Simulation summary

Formula & Symmetry & System & Method & Remark & Result \\
\hline
germanium (Ge) & Fd-3m, no. 227 & ordered S-for-Ge substitution (1 per 16 Ge sites), neutral Ge15S cell of symmetry R3m, in tension along [111], other stresses relaxed & DFT (r2SCAN) & - & shortest Ge-S distance (among the unstrained crystal's neighbours, at the highest stress) 2.43 Å; longest Ge-S distance (among the unstrained crystal's neighbours, at the highest stress) 3.49 Å; shortest Ge-Ge distance (among the unstrained crystal's neighbours, at the highest stress) 2.41 Å; longest Ge-Ge distance (among the unstrained crystal's neighbours, at the highest stress) 2.90 Å \\
O vacancy with 2 N in place of 2 O beside it near the interface of Al2O3 on As-terminated In0.5Ga0.5As(001) & - & 1.0 Å into the amorphous Al2O3 from interface 1, the upper As-terminated (001) face of In0.5Ga0.5As against Al2O3 & hybrid DFT (HSE06) & one site in one model; one charge is only metastable; the glass itself may hold the carrier; includes a wider rearrangement of the stack; its depth differs with its charge; this method missed its lab check & transition level above valence band of In0.5Ga0.5As (0/-2) 1.16 eV \\
anatase titanium dioxide & - & titanium-site chromium (Cr_Ti), net spin 2 μB at charge 0 and 3 μB at charge -1 & HISS & this method missed its lab check & transition level above valence band (0/-1) 1.98 eV; transition level below conduction band (0/-1) 2.49 eV \\
hydroxylated wurtzite ZnO(0001), with 5.6 bridging OH per nm² & - & Sn atom (in ClHOSn; bonded to O and Cl, and to 2 O of the surface) of the adsorbed product of the step O-SnCl3* + H2O → O-SnCl2(OH)* + HCl (earlier: SnCl4 binds at O-H and loses Cl as HCl), coverage 0.92 per nm² & r2SCAN on r2SCAN+rVV10 geometries & the slab has an unscreened polarization field; the product may have lower forms; less sure, as electrons probably drifted into a level that the hole pulls down & Bader charge of Sn (with the core hole, counting its charge) 2.49 e; adsorbate's gain of Bader electrons with the core hole (which overstates the charge transfer) 0.43 \\
single niobium atom on free-standing monolayer 1H-MoS₂ with O in place of both S atoms of one column & - & at the transition state for passing through & r2SCAN+rVV10 & - & shortest Nb-Mo distance 2.55 Å; deformation energy of the sheet 7.53 eV \\
the third transition state in the aqueous cleavage of the Sn-O bond of Sn(CH3)(OH)2-OSn(OH)2CH3 (a cluster model of a tin-oxo resist) by HF2⁻ & - & 3 further explicit waters, etchant at 1 mol/L, a path on which the metal first binds the new group; at this point: Sn-O breaks & ωB97M-V/SMD//B3LYP-D4 & - & Sn-O Wiberg bond order (bond to the leaving group) 0.09; intrinsic atomic orbital charge on the central Sn 1.89 e; intrinsic atomic orbital charge on the leaving O -0.88 e \\
the reaction Al(CH3)ClI* → Al(CH3)Cl* + I* on Al/Cu-terminated θ-CuAl2(101) & - & - & harmonic transition-state theory on optB88-vdW//rev-vdW-DF2 & the same calculation in rev-vdW-DF2 missed its lab check on barriers & log10 of the forward rate constant in s⁻¹ (200 °C) 11.0; log10 of the forward rate constant in s⁻¹ (300 °C) 11.3; log10 of the forward rate constant in s⁻¹ (400 °C) 11.5; log10 of the backward rate constant in s⁻¹ (300 °C, per site at unit coverages) 10.3; log10 of the reaction probability per collision from the gas (300 °C) 0.0 \\
OSG network (SiCOH) of composition Si₃₀C₁₀O₅₅H₃₀ with a third as many CH3 groups as silicon atoms & - & reaction Si-O + HBr → Si-Br + H-O of one molecule with one Si-O bond, at one 1.65 Å bond picked for a low transition state, with the attacked Si bonded to 3 O and 1 C, and the leaving O to 2 Si at an angle of 122° to the bond, in the product & r2SCAN+rVV10 & the glass is a bond-switching model & Bader charge of the attacked Si 3.01 e; Bader charge of the leaving O -1.46 e; Bader charge of the molecule's Br -0.69 e; Bader charge of the transferred H 0.63 e \\
low-density amorphous InGaZnO₄ (5.24 g/cm³) with one O atom replaced by F & - & mean over sites & HSE06 (relaxed in HSE06) & a learned potential made the glass; not checked against measurements; a lower hop is often missed; one hop doesn't show how mobile it is & lowest single-hop barrier (charge +1, F moves to another place) 1.28 eV \\
scission of surface-bound Ir(CO)₂ into surface-bound Ir(CO) and CO on Ir(100) & - & - & optB88-vdW//rev-vdW-DF2 & this method puts whole depositions too far uphill & reaction energy (each species adsorbed separately) -0.21 eV \\
the gas-phase ligand exchange ZrCl4 + BBr3 → ZrBrCl3 + BBr2Cl & - & - & r2SCAN-D4//ωB97X-D3(BJ) & not checked against measurements & transition-state enthalpy at 298 K (relative to the separated reactants, singlet path, step 2 of 2) 3.8 kJ/mol \\
beryllium telluride (BeTe) & F-43m, no. 216 & (100)-oriented surface, 19.8 Å slab, relaxed in the 1×1 cell, cut between atomic planes 1.42 Å apart, with Be outermost on one side and Te on the other, on the side cut with Te outermost, for the outermost Te atom & DFT (r2SCAN) & the clean faces are a reconstruction, which may need heat to form; may depend on the slab's thickness & outward displacement from the bulk site -0.03 Å; lateral displacement from the bulk site 0.00 Å; Bader charge -0.89 e; shortest Te-Be distance 2.424 Å \\
the aqueous cleavage of the Zr-O bond of ZrF3-OSi(OH)3 (a cluster model of a silicate of Zr) by HF with H3O⁺ & - & 3 further explicit waters, etchant at 1 mol/L, its parts already together, an alternative to the lowest path found, a path on which the metal first binds the new group & PBE0-D3(BJ)/SMD//B3LYP-D4 & this method missed its lab check; the metal has fewer neighbors than in many solids, so may react far more easily than its film; the metal may hold too few waters; ωB97M-V's barriers on metals are below measured ones; forms with a further bridge, which can be much lower, were left out & Gibbs energy barrier at 25 °C (largest rise from the reactants or any minimum reached first) 38.9 kJ/mol \\
Ga vacancy near the interface of a SiO₂ layer on a GaN(1-100) substrate & - & 1.5 Å into the GaN from interface 2, at a site bonded to 4 N & hybrid DFT (HSE06) & one site in one model; this method missed its lab check & transition level above valence band of GaN (0/-1) 1.31 eV; transition level below conduction band of GaN (0/-1) 1.90 eV; transition level above valence band of amorphous SiO2 (0/-1) 2.58 eV; transition level below conduction band of amorphous SiO2 (0/-1) 4.89 eV; transition level above valence band of GaN (-1/-2) 1.75 eV; transition level below conduction band of GaN (-1/-2) 1.46 eV \\
Zn-decorated Σ5 (310)[001] symmetric tilt grain boundary in bcc Mo & - & 1.27 solute atoms per nm² & RPBE & the same calculation in r2SCAN missed its lab check & segregation energy from its most stable site in bulk Mo (negative if bound) (most stable site) -0.30 eV \\
bare Cu(100) surface & - & Cl atom (bonded to 4 Cu of the surface) of reacted SiH2Cl2 (split into ClH2Si (on Cu) and Cl (on Cu)), coverage 0.99 per nm² & r2SCAN on r2SCAN+rVV10 geometries & other products may be lower & Bader charge of Cl (ground state) -0.57 e; Bader charge of Cl (with the core hole, counting its charge) -0.05 e; adsorbate's gain of Bader electrons with the core hole (which overstates the charge transfer) 0.55 \\
bare hexagonal La2O3(0001) & - & ordered monolayer of the amine C10H6F17N (R-NH2 → RNH2*, R = 1H,1H,2H,2H-perfluorodecyl) & rev-vdW-DF2 & this kind of calculation missed its lab check & packing density with the lowest energy per molecule (out of 2.49, 2.99 and 3.74) 2.99 molecules/nm² \\
amorphous In-Ga-Zn oxide (In:Ga:Zn = 2:3:1) & - & Ga atom (bonded to 4 O; 3.79 Å from the defect) at interstitial H (charge -1; as a hydroxyl; nearest metals Ga at 2.5 Å, In at 2.7 Å, In at 2.8 Å, In at 3.0 Å and Ga at 3.0 Å) & LAK on r2SCAN geometries & such values missed their lab check; a learned potential made the glass; it may ionize in a larger cell; metals trap two of the electrons, and in HSE06 such forms are almost never as stable as charge +1 & quadrupole coupling C_Q of ⁷¹Ga 26.6 MHz \\
(0001) surface of β-Si₃N₄ terminated by Cl (6.0 nm⁻²) and NH (6.0 nm⁻²) & - & etch step (*N)2SiCl2 + HF(g) → (*N)SiCl2F + *NH (HF breaking the Si-N back bond; once the site has reacted with 1 HCl; the site also has a dative bond to *NH2), 1.50 nm² cell & r2SCAN+rVV10 & not checked against measurements; includes the relief of any strain from the step before; other bonds change too & reaction energy (from the separated reactants to the product) -2.03 eV \\
HfO₂(-111) (monoclinic, hydroxylated, 2.3 terminal OH nm⁻² + 2.3 bridging OH nm⁻²) & - & C atom (bonded to 3 H and N; one of 2 alike) of intact adsorbed SiH3(NMe2), coverage 0.76 per nm² & PBEsol ΔSCF on r2SCAN+rVV10 geometries & not checked against measurements & core-level C 1s binding-energy shift (relative to C bonded to 3 H and N in gaseous SiH3(NMe2)) -1.68 eV \\
gallium antimonide (GaSb) & F-43m, no. 216 & PKA on the Sb sublattice, bonded to 4 Ga, 144-atom cell at 0 K, kicked along [0.75 0.4 1], 54° from pointing at a bonded neighbour, on a line that passes 1.4 Å from the Sb atom 4.1 Å ahead, one trajectory after a recoil of 13.1 eV & r2SCAN molecular dynamics & - & potential energy over the perfect crystal's (at 7.68 fs) 0.47 eV; potential energy over the perfect crystal's (at 10.19 fs) 0.77 eV; potential energy over the perfect crystal's (at 15.32 fs) 1.48 eV; potential energy over the perfect crystal's (at 23.34 fs) 2.46 eV; potential energy over the perfect crystal's (at 34.66 fs) 3.26 eV; potential energy over the perfect crystal's (at 53.19 fs) 5.47 eV \\
Ga-Zn-O in the amorphous phase (Ga:Zn at. ratio 5:1) & - & O atom (bonded to 2 Ga; 1.55 Å from the defect) at interstitial H (charge -1; as a hydroxyl; nearest metals Ga at 2.4 Å, Ga at 2.5 Å, Ga at 2.6 Å, Ga at 2.6 Å and Ga at 2.9 Å) & DFT (r2SCAN) & such values missed their lab check; a learned potential made the glass; metals trap two of the electrons; includes a lasting rearrangement of the glass & quadrupole coupling C_Q of ¹⁷O -4.71 MHz; field-gradient asymmetry η 0.48 \\
5-atom Mg nanocluster on adsorbate-free beta-Mo₂N(001) & - & lowest form found, unreacted with the surface & DFT (PBEsol) & the same calculation in r2SCAN+rVV10 missed its lab check; a larger cell may hold a lower, longer shape & binding energy per atom against isolated adatoms (positive if bound) 0.31 eV; energy to detach one atom as an isolated adatom 0.37 eV; energy per atom relative to the bulk metal -0.44 eV; binding energy per atom against free atoms (positive if bound) 2.16 eV; energy to split into adsorbed clusters of 3 and 2 atoms 0.68 eV \\
In-Ga-O in the amorphous phase (In:Ga at. ratio 1:2) & - & In atom (bonded to 6 O; 3.93 Å from the defect) at an O vacancy (charge 0; the missing O was bonded to 2 In and 1 Ga; nearest metals In at 1.6 Å, Ga at 1.8 Å, In at 2.7 Å, Ga at 3.0 Å and Ga at 3.3 Å) & DFT (r2SCAN) & not checked against measurements; a learned potential made the glass; with the core hole its sign may differ & initial-state In 1s binding-energy shift (relative to its element's mean in the defect-free film) -0.47 eV; initial-state In 1s binding-energy shift (relative to the same atom without the defect) 0.02 eV \\